compound  symmetry  case  theory  remark  distance between Li and its nearest neighbor O in the -1 charge state [Å]
HfZrO₄  P-1  Li in an interstitial position, atomically ordered alloy  HSE06  this charge state isn't settled  1.83